crystal  symmetry  system  functional  result
CaSiAs2  #33  -  r²SCAN, of the electrons alone, at long wavelengths  optical birefringence 0.335; refractive index n 3.066
LiCoB4  #55  -  DFT-r2SCAN  bulk modulus 188 GPa
LiInSb2  Pca21  -  DFT-HSE06  calculated band-gap energy 0.26 eV
CeHf7O16  #1  -  DFT-HSE06  net spin moment 0.00 μB/atom
RbNaMgSb  #129  -  DFT-r2SCAN  atomic volume 36.4 Å3/atom
V3Mo3C5  #8  spin-orbit: if heavy  r²SCAN with the coupling to phonons  Sommerfeld constant from r2SCAN with any spin-orbit coupling correction included 16.35 mJ/(mol K²)
NiSi3P4  #31  -  DFT-r2SCAN  net spin moment 0.00 μB/atom
Tl4CdNb2O8  #12  -  r²SCAN with independent particles and HSE06's gap, at 589 nm  refractive-index anisotropy Δn at 589 nm (when below the direct energy gap) 0.032; refractive index at 589 nm (for photon energies below the direct gap) 2.19
CsCdP  P4/nmm  temperature: 300  Boltzmann equation in PET-MAD, on a structure that the potential relaxed and DFT didn't  average phonon thermal conductivity at 300 K from Boltzmann transport with an ML potential 2.00 W/(m·K); lattice thermal conductivity along the most conductive direction at 300 K from the Boltzmann transport equation with a machine-learned potential 2.55 W/(m·K); LTC in the most thermally resistive direction at 300 K from the phonon Boltzmann equation with MLIP force constants 0.92 W/(m·K); lattice thermal conductivity anisotropy ratio κ_max/κ_min at 300 K (BTE, machine-learned potential) 2.77; mean phonon thermal conductivity κ_ph at 300 K for isotopically pure material (Boltzmann transport, machine-learned force field) 2.02 W/(m·K); MLIP-predicted mean relative line width of the phonon modes at 300 K from the Peierls-Boltzmann equation 2.29 %
RbY4BiTe4  #160  -  r²SCAN+rVV10  shear modulus 25 GPa; Young's modulus E 64 GPa
CaDyLuTa2WN6  #20  -  DFT-r2SCAN  formation enthalpy -1.49 eV per atom
NiIrSi  Pnma  -  DFT-r2SCAN  slope of wavenumber versus pressure for the highest mode at the Brillouin zone centre 2.63 cm⁻¹ per GPa; mode Grüneisen parameter γ_i for the highest zone-centre optical mode 1.72; pressure coefficient of the highest-frequency Raman mode 2.58 cm⁻¹ per GPa; smallest zone-centre mode Grüneisen parameter γ_i (ω > 50 cm⁻¹) 1.69; hydrostatic bulk modulus 269 GPa; highest Γ-point phonon frequency without LO–TO splitting 411 cm-1